First-principles data

| compound | system | functional | R(Ga-Si) in the transition-state geometry, new bond [angstrom] | R(Cl-H) in the transition-state geometry, new bond [angstrom] | d(Si–H) at the TS (bond cleaved) [angstrom] | d(Ga–Cl) at the TS (bond cleaved) [angstrom] | lower bound on the imaginary mode frequency at the first-order saddle point [cm^-1] |
|---|---|---|---|---|---|---|---|
| H-covered Si(111) | reaction GaCl3(g) + H* → GaCl2* + HCl(g) (exchange with a surface group; the two bonds swap partners) at a surface Si atom, slab model with a 1.15 nm² lateral cell | r2SCAN+rVV10 | 2.57 | 1.63 | 1.87 | 2.39 | 840 |